formula  space group  functional  remark  result
NbV2W9  Immm  GGA-PBEsol  -  G_Hill 129.9 GPa; VRH Young's modulus 339.4 GPa; highest zone-center phonon frequency of the computed cell 281.3 cm⁻¹; VW3–NbW3 mixing energy (Fm-3m endmembers as reference) 9.584 meV/atom; Poisson's ratio (Hill) 0.306; isotropic aggregate VP 5.280 km/s
TiTa4Nb5  P4/mmm  PET-OMat-S (machine-learned potential)  -  G_Hill 15.62 GPa; VRH Young's modulus 45.41 GPa; elastic constant C11 208.9 GPa; elastic constant C12 140.9 GPa; elastic constant C13 143.2 GPa; elastic constant C33 199.0 GPa
HfAuIn  Cmcm  PET-OMAD-S (machine-learned potential)  -  G_Hill 25.27 GPa; VRH Young's modulus 69.40 GPa; Poisson's ratio (Hill) 0.373; isotropic aggregate VP 3.115 km/s; transverse wave speed cT in a polycrystalline solid 1.401 km/s; Debye temperature ΘD from the average sound velocity 170.3 K
ordered Zn0.5Hg0.5Se  Cm  Stillinger-Weber (force field)  -  G_Hill 22.47 GPa; VRH Young's modulus 59.74 GPa; highest zone-center phonon frequency of the computed cell 318.1 cm⁻¹; Poisson's ratio (Hill) 0.329; isotropic aggregate VP 3.564 km/s; transverse wave speed cT in a polycrystalline solid 1.798 km/s
Ti8TaWCo6  I4/mmm  MACE-MPA-0 (machine-learned potential)  -  G_Hill 42.36 GPa; VRH Young's modulus 117.0 GPa; highest zone-center phonon frequency of the computed cell 297.2 cm⁻¹; Ti4WCo3–Ti4TaCo3 mixing energy (P4/mmm endmembers as reference) 7.785 meV/atom; Poisson's ratio (Hill) 0.381; isotropic aggregate VP 5.204 km/s
BaMnIn3  Pm-3m  HSE06  doubtful  G_Hill 16.68 GPa; VRH Young's modulus 30.56 GPa; elastic constant C11 50.42 GPa; elastic constant C12 -12.12 GPa; elastic constant C44 10.65 GPa; Poisson's ratio (Hill) -0.084
NiPd4Ag3  Fmmm  MACE-MPA-0 (machine-learned potential)  -  G_Hill 37.68 GPa; VRH Young's modulus 102.4 GPa; highest zone-center phonon frequency of the computed cell 192.3 cm⁻¹; Pd5Ag3–Ni5Ag3 mixing energy (Fmmm endmembers as reference) -1.772 meV/atom; Poisson's ratio (Hill) 0.359; isotropic aggregate VP 4.021 km/s
IrZnIn2  P6_3/mmc  MACE-MPA-0 (machine-learned potential)  -  G_Hill 30.94 GPa; VRH Young's modulus 84.74 GPa; elastic constant C11 149.0 GPa; elastic constant C12 102.5 GPa; elastic constant C13 63.07 GPa; elastic constant C33 218.5 GPa
In6AlP7  R3m  GFN1-xTB (tight binding)  -  G_Hill 25.95 GPa; VRH Young's modulus 69.04 GPa; elastic constant C11 105.2 GPa; elastic constant C12 51.81 GPa; elastic constant C13 44.71 GPa; elastic constant C33 117.1 GPa
Sn6SiGe7  R3m  GFN1-xTB (tight binding)  -  G_Hill 17.45 GPa; VRH Young's modulus 47.51 GPa; elastic constant C11 74.73 GPa; elastic constant C12 39.98 GPa; elastic constant C13 48.99 GPa; elastic constant C33 96.90 GPa
TiTaFeCo  F-43m  EAM (force field)  -  G_Hill 44.15 GPa; VRH Young's modulus 121.4 GPa; elastic constant C11 180.2 GPa; elastic constant C12 152.4 GPa; elastic constant C44 90.86 GPa; Poisson's ratio (Hill) 0.375
K6H4ClF  C2/m  SevenNet-0 (machine-learned potential)  -  G_Hill 9.67 GPa; VRH Young's modulus 24.34 GPa; highest zone-center phonon frequency of the computed cell 643.1 cm⁻¹; K3H2F–K3H2Cl mixing energy (P-3m1 endmembers as reference) 14.31 meV/atom; Poisson's ratio (Hill) 0.259; isotropic aggregate VP 4.230 km/s
InSbTe2  R3m  r²SCAN  -  G_Hill 11.75 GPa; VRH Young's modulus 29.94 GPa; elastic constant C11 48.40 GPa; elastic constant C12 18.17 GPa; elastic constant C13 12.52 GPa
Pt5In3  Pbam  PET-OMat-S (machine-learned potential)  -  G_Hill 47.36 GPa; VRH Young's modulus 129.3 GPa; highest zone-center phonon frequency of the computed cell 180.3 cm⁻¹; Poisson's ratio (Hill) 0.366; isotropic aggregate VP 3.764 km/s; transverse wave speed cT in a polycrystalline solid 1.732 km/s
La2YLuO6  P21/c  SevenNet-0 (machine-learned potential)  -  G_Hill 58.08 GPa; VRH Young's modulus 152.3 GPa; Poisson's ratio (Hill) 0.311
Y2Se2Te  Immm  LDA  -  G_Hill 26.24 GPa; VRH Young's modulus 66.07 GPa; Poisson's ratio (Hill) 0.259; isotropic aggregate VP 3.941 km/s; transverse wave speed cT in a polycrystalline solid 2.248 km/s; Debye temperature ΘD from the average sound velocity 240.3 K
Sr6Ca6SnSi5  P-6  PET-MAD-S 1.6 (machine-learned potential)  -  G_Hill 23.86 GPa; VRH Young's modulus 58.80 GPa; highest zone-center phonon frequency of the computed cell 233.1 cm⁻¹; SrCaSn–SrCaSi mixing energy (P-62m endmembers as reference) 2.826 meV/atom; Poisson's ratio (Hill) 0.232; isotropic aggregate VP 4.736 km/s
BaInSb  Pnma  PET-OMAD-S (machine-learned potential)  -  G_Hill 17.04 GPa; VRH Young's modulus 43.36 GPa; Poisson's ratio (Hill) 0.273; isotropic aggregate VP 3.051 km/s; transverse wave speed cT in a polycrystalline solid 1.706 km/s; Debye temperature ΘD from the average sound velocity 172.3 K
Zn3CdHg2S6  P1  PET-OMat-S (machine-learned potential)  -  G_Hill 22.76 GPa; VRH Young's modulus 60.45 GPa; highest zone-center phonon frequency of the computed cell 304.1 cm⁻¹; Cd2HgS3–Zn2HgS3 mixing energy (Cmc21 endmembers as reference) 4.863 meV/atom; Poisson's ratio (Hill) 0.328; isotropic aggregate VP 4.063 km/s
MgBePo2  P-4m2  GGA-PBEsol  -  G_Hill 15.98 GPa; VRH Young's modulus 42.27 GPa; Poisson's ratio (Hill) 0.323; isotropic aggregate VP 3.136 km/s; transverse wave speed cT in a polycrystalline solid 1.605 km/s; Debye temperature ΘD from the average sound velocity 171.9 K
HfCoPt2  I4/mmm  PET-OMat-S (machine-learned potential)  -  G_Hill 82.66 GPa; VRH Young's modulus 218.2 GPa; elastic constant C11 256.0 GPa; elastic constant C12 180.4 GPa; elastic constant C13 158.4 GPa; elastic constant C33 313.3 GPa
Ga5As3Se3  Pmm2  PET-OMAD-S (machine-learned potential)  -  G_Hill 26.34 GPa; VRH Young's modulus 65.93 GPa; Poisson's ratio (Hill) 0.252; isotropic aggregate VP 3.925 km/s; transverse wave speed cT in a polycrystalline solid 2.261 km/s; Debye temperature ΘD from the average sound velocity 260.1 K
TeS  C2  r²SCAN+D3(BJ)  -  G_Hill 9.99 GPa; VRH Young's modulus 25.60 GPa; Poisson's ratio (Hill) 0.282
Co2Ag2Cu  R3m  EAM (force field)  -  G_Hill 44.13 GPa; VRH Young's modulus 120.0 GPa; elastic constant C11 215.6 GPa; elastic constant C12 110.5 GPa; elastic constant C13 98.25 GPa; elastic constant C33 234.1 GPa
ordered BaMg0.25Cd0.75  Im-3m  PET-OMat-S (machine-learned potential)  -  G_Hill 12.15 GPa; VRH Young's modulus 29.68 GPa; highest zone-center phonon frequency of the computed cell 143.4 cm⁻¹; BaMg–BaCd mixing energy (Pmma endmembers as reference) 4.753 meV/atom; Poisson's ratio (Hill) 0.221; isotropic aggregate VP 2.666 km/s
Ca2MgMoO6  Fm-3m  PET-MAD-S 1.6 (machine-learned potential)  -  G_Hill 83.65 GPa; VRH Young's modulus 210.3 GPa; elastic constant C11 277.4 GPa; elastic constant C12 77.90 GPa; elastic constant C44 74.36 GPa; highest zone-center phonon frequency of the computed cell 889.9 cm⁻¹
BeHg3TeS3  Amm2  PET-OMat-S (machine-learned potential)  -  G_Hill 19.61 GPa; VRH Young's modulus 51.82 GPa; highest zone-center phonon frequency of the computed cell 519.3 cm⁻¹; BeHg3Te4–BeHg3S4 mixing energy (Amm2 endmembers as reference) -15.63 meV/atom; Poisson's ratio (Hill) 0.322; isotropic aggregate VP 3.324 km/s
Ni6SiS2  I4mm  MACE-MPA-0 (machine-learned potential)  -  G_Hill 52.45 GPa; VRH Young's modulus 139.6 GPa; elastic constant C11 190.8 GPa; elastic constant C12 94.72 GPa; elastic constant C13 113.0 GPa; elastic constant C33 224.6 GPa
Zr2FeIn  P4/mmm  MACE-MPA-0 (machine-learned potential)  -  G_Hill 26.34 GPa; VRH Young's modulus 72.89 GPa; elastic constant C11 171.9 GPa; elastic constant C12 51.22 GPa; elastic constant C13 86.47 GPa; elastic constant C33 148.4 GPa
ordered Hg0.2Zn0.3Cd0.5S0.4Se0.6  Cm  PET-OMAD-S (machine-learned potential)  -  G_Hill 18.43 GPa; VRH Young's modulus 49.89 GPa; highest zone-center phonon frequency of the computed cell 305.2 cm⁻¹; HgZn4S2Se3–HgCd4S2Se3 mixing energy (R3m endmembers as reference) 7.302 meV/atom; Poisson's ratio (Hill) 0.354; isotropic aggregate VP 3.732 km/s
CdGa4Bi4S  R3m  GGA-PBEsol  -  G_Hill 21.86 GPa; VRH Young's modulus 56.20 GPa; elastic constant C11 78.07 GPa; elastic constant C12 28.09 GPa; elastic constant C13 24.29 GPa; elastic constant C33 83.26 GPa
CsSrTeF  P4/nmm  vdW-DF3-opt2  -  G_Hill 10.21 GPa; VRH Young's modulus 27.31 GPa; elastic constant C11 35.06 GPa; elastic constant C12 24.96 GPa; elastic constant C13 18.71 GPa; elastic constant C33 60.00 GPa